Crystal; Symmetry; Case; Theory; Remark; Result; measured
ScPtNiSi2; I4mm; on the lattice of LaPtNiSi2; GGA-PBEsol; -; density of electronic states g(E) within roughly 0.2 eV on either side of the Fermi level 0.506 states/eV per atom; -
YSc2N3; Cmcm; -1.5% strain applied along the [010] axis; PET-OMat-S (machine-learned potential); -; "strain energy 1.053 meV atom⁻¹; uniaxial tensile stress (negative in compression) -1.401 GPa"; -
In3B5N8; P3m1; -; r²SCAN+D3(BJ); -; "D_calc 4.669 g/cm3; mean nearest-neighbor separation 1.798 Å; unit-cell edge length a 2.642 Å; lattice constant c 30.03 Å; average distance from the In site to the atoms in its nearest-neighbour shell 2.268 Å"; -
AgAu2N; P4/mmm; -; PET-OMat-S (machine-learned potential); -; E_f 0.7 eV atom⁻¹; -
InGa5As6; Cm; -; HSE06@PBE; -; computed minimum direct energy gap 0.947 eV; -
ordered W0.5Mo0.5SeTe; P-6m2; (0001) plane strained biaxially by -1.2%; rev-vdW-DF2; -; lowest ω_opt(Γ) (< 0 if imaginary) 25.81 cm^-1; -
ordered ScGa0.5Al0.5O3; P-6m2; -3.6% biaxial (0001) strain at constant perpendicular cell length; GW (G0W0@PBE); -; computed minimum direct energy gap 5.872 eV; -
hexagonal tungsten monocarbide; -; -3% biaxial (0001) strain at constant perpendicular cell length; PET-OMat-S (machine-learned potential); without LO-TO splitting; maximum zone-center phonon frequency (no LO-TO splitting) 660 cm^-1; -
Fe2Co3Ag3; P4mm; +2.4% strain applied along the [100] axis; GGA-PBE; -; total magnetic moment per atom 1.3 μB/atom; -
HfTa2W2Cr; C2/m; -; GGA-PBE; -; density of electronic states g(E) within roughly 0.2 eV on either side of the Fermi level 0.465 states/eV per atom; -
VNbC2; P-6m2; -; r²SCAN; -; "density of electronic states g(E) within roughly 0.2 eV on either side of the Fermi level 0.486 states/eV per atom; ⟨v_F⟩ 3.442 10⁵ m/s; electron spin polarization in an energy window around E_F 8.66 %; highest spin magnetic moment among all atomic sites 0.852 Bohr magnetons"; -
In3AlGa2Se6; -; isolated sheet, biaxial strain ε_∥ = +4.8%; PW91; doubtful; electron affinity 4.7 eV; -
GaAlNAs; P3m1; -; vdW-DF-cx; -; computed band gap 0.0 eV; -
Na3Ag2F5; Immm; -1% strain applied along the [001] axis; GGA-PBE; -; "longest Na bond length in the first coordination shell 2.445 Å; average strain perpendicular to the loading direction 0.378 %"; -
SiGe; P63/mmc; -; GFN1-xTB (tight binding); -; volume per atom 19 Å³/atom; -
Pt3PdSi4; Pm; +1.5% strain along [100], no Poisson relaxation; GGA-PBEsol; -; "mean nearest-neighbor separation 2.432 Å; shortest Pt nearest-neighbour distance 2.423 Å; longest Pt bond length in the first coordination shell 2.920 Å"; -
cubic LaAlO3; Pm-3m; -; HSE06@PBE; -; computed band gap 5.2 eV; LaAlO3 (perovskite, R-3c): band gap = 5.6 eV
AgBiCl4; -; sheet, +4% uniaxial strain along a shortest lattice vector, other dimensions held; HSE06@PBE; -; ionization potential 7.5 eV; -
Ti4VCN4; Immm; (001) plane strained biaxially by +1.6%; r²SCAN; -; "longest N bond length in the first coordination shell 2.157 Å; ε_zz (z normal to the (001) plane) -0.914 %"; -
trigonal elemental selenium; P3221; +2% strain along [0001], no Poisson relaxation; PBE+D3(BJ); doubtful: the gap is so narrow that the bands may be inverted; harmonic mean of the directional hole effective masses 0.213 m0; unstrained Se (trigonal, P3121): hole mass = 1.4 m_e (density-of-states)
CaY2CrO6; R-3; (0001) plane strained biaxially by -3%; GGA-PBEsol; -; "density of electronic states g(E) within roughly 0.2 eV on either side of the Fermi level 0.559 states/eV per atom; electron spin polarization in an energy window around E_F 100 %; highest spin magnetic moment among all atomic sites 1.841 Bohr magnetons; strain energy 26.32 meV atom⁻¹; average in-plane stress (tensile positive) -11.43 GPa"; -
RuCoRh; P3m1; -; GGA-PBE; -; "N(E_F) 1.234 states/eV per atom; ⟨v_F⟩ 3.960 10⁵ m/s; electron spin polarization in an energy window around E_F -18.24 %; highest spin magnetic moment among all atomic sites 1.526 Bohr magnetons"; -
InGa2Al3N6; Cm; -; GGA-PBEsol; -; "unit-cell edge length a 11.78 Å; unit-cell parameter b 3.196 Å; lattice constant c 7.611 Å; D_calc 5.032 g/cm3; mean nearest-neighbor separation 1.923 Å; angle β between the conventional lattice vectors a and c 105.0 °"; -
zinc(II) sulfide; P63mc; (0001) plane strained biaxially by +0.8%; GGA-PBEsol; -; electron band mass 0.17 m0; unstrained ZnS (phase not stated): electron mass = 0.28 m_e (300 K)